Computed values

V_O defect in amorphous InGaZnO$_4$, realization no. 7 of the 168-atom cell
functional: HSE06 (relaxed in HSE06) + transition-state theory with r²SCAN prefactors
remark: a learned potential made the glass; not checked against measurements; corrected for the glass's own relaxation
activation energy of the defect diffusion coefficient, charge +2, 100–400 °C: 1.47 eV
Arrhenius pre-exponential of the diffusivity as log10(D$_0$ in cm²/s), q = +2, T = 100–400 °C: -0.5